{"compound": "ordered Hf0.5Zr0.5O2", "space_group": "#65", "method": "LDA", "remark": "doubtful: it includes the strain energy of another functional's geometry", "relative energy E_rel (reference: I41/a structure) [meV atom⁻¹]": 61.60}
{"compound": "BaWO4 (barium tungstate)", "space_group": "#63", "method": "PET-OMAD-S (machine-learned potential)", "relative energy E_rel (reference: I41/a structure) [meV atom⁻¹]": 70.96}